r2SCAN+rVV10 gives the etch step F2(g) → 2 F (together on a further Si), with the surface's Si-Si and Si-H parted (the first reaction of F2 near the Si-Si dimer bond of (*Si)2(*SiH)SiF) on dimer-reconstructed Si(100)-(2×1) surface with each dimer atom capped by one H (1.18 nm² cell) (remark: this method missed its lab check on barriers; another bond may react more easily; other bonds change too; the saddle may be that of another motion) an activation energy of the reverse reaction of 7.39 eV.